First-principles data

[r2SCAN+rVV10] Au(111) with its terrace covered by 3.4 F per nm², etch step *AuF + *F → AuF2(g) (the Au is an adatom, and takes F from the terrace), 1.16 nm² cell (remark: not checked against measurements): surface reaction energy before product desorption = -0.65 eV
[optB88-vdW//rev-vdW-DF2] reaction Al(MeCp)Cl* → AlCl* + (MeCp)* on Al-terminated D023-ZrAl3(110) (remark: this method puts whole depositions too far uphill): energy of reaction with all species adsorbed separately = 0.26 eV
[r2SCAN+rVV10] Si₀.₅Ge₀.₅(100) 2×1 with a single Cl bonded to each dimer atom, etch step (*Si)2(*SiCl)GeCl + Cl(g) → (*Si)(*SiCl)GeCl2 + *Si• (Cl• breaking the Ge-Si back bond, from the Ge side), at a site where one Ge atom starts bonded to Cl at 2.16, Si at 2.40, Si at 2.41, Si at 2.46 Å, 1.22 nm² cell (remark: not checked against measurements; its electronic state is in doubt; one random arrangement of the alloy; without the halogen atom's spin-orbit coupling): reaction energy referenced to the separated reactants = -1.29 eV
[RPBE//rev-vdW-DF2] CCCHCCF₂* → CCCHCCF* + F* on Al/Cu-terminated θ-CuAl₂(101) (remark: not checked against measurements): energy of reaction with all species adsorbed separately = -1.49 eV
[optB88-vdW//rev-vdW-DF2] CH₃CH₂I(a) → C₂H₅(a) + I(a) on the Ir(111) surface with a preadsorbed iodine density of 4.8 atoms/nm², 1.03 nm² cell (remark: not checked against measurements): energy of reaction with all species adsorbed separately = -0.60 eV
[rev-vdW-DF2] surface reaction Rh(acac)2(ads) + O(ads) → Rh(CH₃C(O)CHC(CH₂)O)(acac)(ads) + OH(ads) on Rh(100), acac: acetylacetonate (remark: this method puts whole depositions too far uphill): energy of reaction with all species adsorbed separately = -0.41 eV
[ωB97M-V//r2SCAN+rVV10] β-Si₃N₄(0001) surface with 6.0 NH₂ and 6.0 NH groups per nm², etch step (*N)2(*NH)Si(NH2) + HCl(g) + H2O(g) → (*N)2(*NH)SiCl + H2O(g) + NH3(g) (HCl replacing NH2, with H2O as the proton's relay), 1.50 nm² cell (remark: not checked against measurements): energy change of reaction, separated reactants to products after desorption = -0.46 eV, energy of the adsorbed product state with respect to the separated reactants = -1.17 eV, total desorption energy of both gaseous products = 0.71 eV
[optB88-vdW//rev-vdW-DF2] CH₂N* → CH₂* + N* on Al/Cu-terminated η2-CuAl(001) (axes b < c < a) (remark: not checked against measurements): energy of reaction with all species adsorbed separately = -0.04 eV